| formula | symmetry | system | method | remark | result |
|---|---|---|---|---|---|
| Ti<sub>6</sub>Sn<sub>2</sub>O | P-3m1, trigonal | (0001) surface, film 9.4 angstroms in thickness | SOGGA | doubtful: it includes the strain energy of another functional's geometry | surface energy 2.11 J/m2 |
| strontium zirconate (SrZrO<sub>3</sub>) | Pmc2<sub>1</sub>, orthorhombic | - | r²SCAN | - | onset of strong absorption (10 per μm) 4.685 eV; reflectance at 589 nm 12.70 %; refractive index at 589 nm 2.107; extinction coefficient at 589 nm 0.000; refractive index at 193 nm 2.547; extinction coefficient at 193 nm 0.991 |
| CaAuBi<sub>2</sub> | I4/mmm, tetragonal | (100) surface, film 4.7 angstroms in thickness | r²SCAN | - | calculated band gap 0.00 eV |
| MgTi<sub>3</sub>C | Pm-3m, cubic | neutral C vacancy (V<sub>C</sub>), simulation box of 40 atoms | r²SCAN | - | mean outward shift of the defect site's first shell of neighbours 0.014 Å; largest shift of a host atom 0.014 Å |
| Mg<sub>2</sub>PbMnO<sub>6</sub> | R3, rhombohedral | In substitutional on Mg (In<sub>Mg</sub>) (site 1 of 2), substituted fraction x = 1/8 | r2SCAN+rVV10 | - | substitution energy 2.71 eV |
| Mg<sub>14</sub>ZrNi | P-6m2, hexagonal | - | LDA | - | density of states within about 0.4 eV of the Fermi level 0.505 states/eV per atom |
| MgCuP | P4/nmm, tetragonal | (001) surface, film 6.1 angstroms in thickness | sX-LDA | - | calculated band gap 0.58 eV |
| EuRu<sub>2</sub>As<sub>2</sub> | - | (101) surface slab, ~8 Å thick, outermost As replaced by P | HSE06 | - | calculated band gap 0.00 eV |
| SnZnSe<sub>2</sub> | P6<sub>3</sub>mc, hexagonal | - | SevenNet-l3i5+D3(BJ) (machine-learned potential) | - | shear modulus (Hill average) 5.01 GPa; Young's modulus (Hill average) 14.12 GPa; elastic constant C11 50.80 GPa; elastic constant C12 25.32 GPa; elastic constant C13 28.91 GPa; elastic constant C33 24.35 GPa |
| ScPd<sub>2</sub>In<sub>2</sub> | P-3m1, trigonal | (0001) surface, film 5.5 angstroms in thickness | PBEsol | doubtful | density of states within about 0.2 eV of the Fermi level 0.501 states/eV per atom |
| BaNbRhAs2 | I-4m2 | (100) surface, 6.1 Å film | r²SCAN | - | work function 3.40 eV |
| MgGeSbAs | I212121 | - | r²SCAN | - | bulk modulus 51 GPa |
| Ta5Nb3C2N2 | P3m1 | neutral C vacancy (site 2 of 2), 48-atom cell, from the pure elements | r2SCAN+SOC | - | defect formation energy 3.06 eV |
| KNaMg<sub>2</sub>P<sub>2</sub> | P4mm, tetragonal | neutral P vacancy (V<sub>P</sub>) (site 2 of 2), simulation box of 24 atoms | r²SCAN | doubtful | net spin moment of the cell 0.926 μB |
| Ga4Al4As5Sb3 | P3m1 | Zn substituting for Ga (site 2 of 4), 1 in 12 | PBEsol | doubtful | net spin moment of the cell 0.207 μB; largest spin moment on one atom 0.016 μB |
| La2Zn3AlGe4 | P-4m2 | Cd substituting for Zn (5-fold site), 16.7% Cd | HISS | doubtful | density of states within about 0.4 eV of the Fermi level 0.328 states/eV per atom |